Computed values

1. clean monoclinic HfO2(001) surface, C atom (bonded to 3 H and Al, and to Hf of the surface) of intact adsorbed AlMe3, adsorbed at a surface density of 0.95 × 10¹⁴ per cm²: PBEsol ΔSCF on r2SCAN+rVV10 geometries (remark: its lab check passed, but had no case like this; the surface is metastable, as it has a lower form; at best metastable, as a reacted form is lower) core-level C 1s binding energy (from the vacuum level of the adsorbate-free surface, calibrated to one measured line) 289.24 eV
2. AlH(acac)(ads) → AlH(ads) + acac(ads) on Pt(111), acac: acetylacetonate: rev-vdW-DF2 (remark: this method missed its lab check; a pose with a barely broken bond is lower; DFT didn't follow the whole path) activation barrier from the adsorbed reactant 1.38 eV